Simulation summary

Crystal; Space group; Case; Functional; Remark; Valence band maximum below the vacuum level [eV]
rhombohedral HgCd₂O₃(112̄0) surface; R3̄m; film 6.8 angstroms in thickness; PBEsol; -; 5.20
monoclinic Pt₂ZrS₂Se₄; Cm; free-standing 2D crystal, 1L; TASK; doubtful; 5.93
Ca2AlBiO6; P21/c; (010) surface, 11.1 Å film; HSEsol; -; 6.90
tetragonal silver aluminate (AgAlO₂); I4̄2d; (110) surface, film 8.7 angstroms in thickness; TASK; -; 5.74
rhombohedral AlPSe₃; R3; free-standing 2D crystal, thickness of 4 layers; LDA; doubtful; 4.34
tetragonal Ag₃LiCl₄(100) surface; I4̄2m; film 14.5 angstroms in thickness; HSE06; -; 8.21
orthorhombic Ca₂PF(010) surface; Pmmn; film 8.5 angstroms in thickness; r2SCAN; -; 2.14
orthorhombic BiAsS₃(010) surface; Pnma; film 7.5 angstroms in thickness; PBEsol; -; 5.30
Rb2TiCl4Br2; I4/mmm; (100) surface, 3.6 Å film; HISS; -; 7.89
rhombohedral ZnNiY₂O₆(112̄0) surface; R3̄; film 8.1 angstroms in thickness; r2SCAN; -; 6.54
tetragonal Ga₅As₂Sb₃(100) surface; I4̄m2; film 6.3 angstroms in thickness; GAM; -; 4.52
monoclinic RuTl₂Cl₂Br₄(001) surface; C2/m; film 5.8 angstroms in thickness; r2SCAN; -; 6.19
IrKS₂; -; (112̄0)-oriented slab, thickness ≈ 11 Å, indices referred to the ordered cell, Cs substituted for the outermost K; WC; -; 2.55
chalcopyrite zinc tin nitride(110) surface; -; film 5.0 angstroms in thickness; HSE12; -; 6.12
orthorhombic GaInSb₂(110) surface; Pmc2₁; film 3.9 angstroms in thickness; PBEsol; -; 4.91
tetragonal VZnAgO₄(100) surface; I4̄; film 12.6 angstroms in thickness; HISS; -; 8.56
monoclinic BaSiSe₃(001) surface; C2/m; film 16.0 angstroms in thickness; vdW-DF3-opt1; -; 5.14
α-tin(311) surface; -; film thickness: 9.9 Å, termination: H; PBEsol; -; 4.76
Mg2SiO4; Fddd; (001) surface, 10.8 Å film; PBEsol; -; 6.85
cubic RhTlFr₂F₆(110) surface; Fm3̄m; film 6.5 angstroms in thickness; PBEsol; -; 4.52
HfPtS3Se; Pm; sheet, 2 layers; HSE03; doubtful; 6.51
UO3; P212121; (100) surface, 5.2 Å film; PBEsol; -; 7.80
B₄CO₄; -; (110)-oriented slab, thickness ≈ 12 Å, indices referred to the ordered cell, Se substituted for the outermost O; HISS; -; 6.34
Cs4IrO4; C2/m; (010) surface, 6.7 Å film; PBEsol; -; 1.27
monoclinic PdCsTe(010) surface; C2/m; film 6.9 angstroms in thickness; LDA; -; 3.50
MgZnSe2; Pmc21; (010) surface, 21.3 Å film; PBEsol+D3; -; 5.86
orthorhombic Ga₃NPAs(100) surface; Imm2; film 3.7 angstroms in thickness; HSE06; -; 5.17
monoclinic HgCsFCl₂(010) surface; P2₁/m; film 4.5 angstroms in thickness; PBEsol; doubtful: the cells may differ in a second way, such as a distortion that only some of them made, so their differences needn't come from the stated change; 6.44
rhombohedral calcium nitride bromide (Ca₂NBr); R3̄m; (112̄0) surface, film 7.3 angstroms in thickness; r2SCAN; -; 3.11
rhombohedral BiYO₃(0001) surface; R3̄; film 14.8 angstroms in thickness; r2SCAN; -; 6.36
monoclinic Sn₂S₃Se; C2/m; free-standing 2D crystal, thickness of 2 layers; r2SCAN; -; 6.54
orthorhombic ZnCd₂SSe₂(110) surface; Cmc2₁; film 18.6 angstroms in thickness; PBEsol; -; 5.52